First-principles data

Calculations on V2P3O10 (P2_1/m, no. 11) with r²SCAN+U yield a largest local moment of 1.86 μ_B, a saturation magnetization of 0.00 T and an energetic preference for ferromagnetism over the lowest-lying alternative ordering of -4 meV per magnetic atom.
Calculations on Na2SiAs2 (Ibam, no. 72) with DFT-HSE06 yield a calculated lowest direct bandgap of 1.59 eV and a calculated E_g^SOC of 1.28 eV.
With r²SCAN+rVV10, we obtain for a (010)-oriented surface of Si2Se (Cmcm, no. 63) an IP of 4.81 eV.
Calculations on a (111)-oriented surface of bismuth iridate pyrochlore with DFT-r2SCAN yield a r2SCAN energy change on adsorption of CH4 without dissociation of -0.29 eV.
With DFT-r2SCAN, we obtain for CaNi3P2 (C2/m, no. 12) a G-modulus of 79 GPa and a Young's modulus of 200 GPa.
With DFT-r2SCAN, we obtain for LaNb4O6 (P4/mmm) a magnetic moment of 0.00 μB/atom.
Calculations on interstitial H in Nb2WMo (Immm) with DFT-r2SCAN yield an interstitial hydrogen binding energy of 0.10 eV, a ΔV on adding one H atom of 3.3 Å³ and a net spin moment change of the simulation cell after inserting one hydrogen atom of 0.00 μ_B.
With r²SCAN+rVV10, we obtain for Na2HgSiTe4 (C2, no. 5) (spin polarisation off) a cell volume per atom of 32.0 A^3/atom.
Calculations on HoNi4In6 (I-42m, no. 121) with DFT-r2SCAN yield a ρ of 8.68 g/cm³, a signed distance to the hull of all other phases (positive above) of -2 meV atom⁻¹ and a N(E_F) of 0.28 per eV per atom.
Calculations on La3InO6 (Ia-3) with r²SCAN+rVV10 yield a bulk modulus of 126 GPa.
With r²SCAN+rVV10, we obtain for YCuTe2 (C2/m, no. 12) a ρ of 6.20 g/cm³, a signed distance to the hull of all other phases (positive above) of 14 meV atom⁻¹ and an E_coh of 4.43 eV atom⁻¹.
With r²SCAN+rVV10, we obtain for CsAg3Te2 (C2/m, no. 12) a formation energy of -0.48 eV atom⁻¹.
With DFT-r2SCAN, we obtain for the point defect B_i in BaCu8P4 (I4/m, no. 87) an interstitial boron binding energy of -1.81 eV, a ΔV on adding one B atom of 7.0 Å³ and a net spin moment change of the simulation cell after inserting one boron atom of 0.00 μ_B.
With DFT-r2SCAN, we obtain for a (010)-oriented surface of Sr2Bi3 (Pnna, no. 52) a work function Φ of 3.40 eV.
Calculations on Y3In5 (Cmcm, no. 63) with DFT-r2SCAN yield a cell volume per atom of 25.9 A^3/atom.
Calculations on CaMg8Cd4Zn3S16 (I-4m2, no. 119) with r²SCANh yield a formation energy of -1.36 eV atom⁻¹.